PET-OMat-S+D3(BJ) (machine-learned potential) predicts that Al3PAsSb (No. 8) has a lowest optical phonon frequency at Γ (imaginary shown as negative) of 38.28 cm^-1.
DFT-r2SCAN predicts that double perovskite cesium silver antimony bromide has a lowest optical phonon frequency at Γ (imaginary shown as negative) of 12.24 cm^-1.
SevenNet-0 (machine-learned potential) predicts that SnAuAgIn (No. 131) (remark: doubtful: it relaxed to a cell whose proportions differ from the given one's by over 8%) has a lowest optical phonon frequency at Γ (imaginary shown as negative) of -44.12 cm^-1.
DFT-PBEsol gives AgAlSn (F-43m) (on the lattice of PtAlSn) a lowest optical phonon frequency at Γ (imaginary shown as negative) of 181.5 cm^-1, an electron-phonon mass enhancement parameter λ of 0.556 and an electron mean free path λ (300 K) of 9.204 nm.